Computed values

Within r2SCAN with semicore states, an O atom (bonded to 2 In and 1 Ga at 1.91 to 2.12 Å) in InGaZnO4 (amorphous, low density, 4.75 g/cm³) (defect-free quenched configuration #8) (remark: such values missed their lab check; a learned potential made the glass) is found to have a C_Q (e²qQ/h) of ¹⁷O of 5.98 MHz. Within HSE06 on r2SCAN geometries, an O atom (bonded to 2 In and 1 Ga; 3.59 Å from the defect) at interstitial H (charge -1; as H on metal; nearest metals In at 1.8 Å, In at 2.0 Å, Ga at 2.8 Å, In at 3.0 Å and In at 3.6 Å) in amorphous InGaO_x (In/Ga = 1/2) (remark: such values missed their lab check; a learned potential made the glass; usually not the lowest form at this charge; includes a lasting rearrangement of the glass) is found to have a C_Q (e²qQ/h) of ¹⁷O of 5.18 MHz. An O atom (bonded to 3 In and 1 Zn; 3.50 Å from the defect) at interstitial H (charge +1; as a hydroxyl; nearest metals In at 2.5 Å, In at 2.7 Å, In at 2.7 Å, Zn at 2.8 Å and Zn at 3.0 Å) in amorphous In-Ga-Zn oxide (In:Ga:Zn = 5:1:6) was studied in r2SCAN (remark: such values missed their lab check; a learned potential made the glass), where its C_Q (e²qQ/h) of ¹⁷O equals 2.25 MHz and its EFG tensor asymmetry equals 0.24. Within LAK on r2SCAN geometries, an O atom (bonded to 4 In; 3.53 Å from the defect) at an O vacancy (charge +2; the missing O was bonded to 4 In; nearest metals In at 1.9 Å, In at 2.3 Å, In at 2.6 Å, In at 2.8 Å and In at 3.0 Å) in amorphous In2O3 (remark: such values missed their lab check; a learned potential made the glass) is found to have a C_Q (e²qQ/h) of ¹⁷O of -1.88 MHz.